DFT results

La2Ir3RhGe4 [P-4m2, tetragonal] | DFT (LDA) | volume 18.0 Å³ per atom
Sn3S4Te2 [P-3m1, trigonal] | hybrid DFT (HSE06) | density of states within about 0.2 eV of the Fermi level 0.177 states/eV per atom
SiSTe [P2/m, monoclinic] | r2SCAN+rVV10 | volume 23.1 Å³ per atom
VNi2Si [P21/m, monoclinic], at a pressure of 5 GPa | DFT (r2SCAN) | density of states within about 0.2 eV of the Fermi level 0.610 states/eV per atom
LaInWO6 [P312, trigonal] | DFT-PBEsol | formation energy -2.45 eV per atom
NbRuFeIn [F-43m, cubic], +3% biaxial strain parallel to (001) | DFT (r2SCAN) | density 9.656 g/cm³ | mean distance to the nearest neighbour 2.732 Å | shortest distance from In to its first shell of neighbours 2.732 Å | longest distance from In to its first shell of neighbours 2.732 Å | strain normal to the (001) plane -2.291 %
Mn2Ir3Zn [P4/mmm, tetragonal], in the W2Ir3Zn lattice | DFT-PBEsol | density of states within about 0.2 eV of the Fermi level 0.887 states/eV per atom | spin polarisation near the Fermi level 14.99 % | largest spin moment on one atom 2.696 μB
SrCaO2 [P-3m1], P-3m1 order with 12% unlike pairs | hybrid DFT (HSE06) | calculated band gap 4.57 eV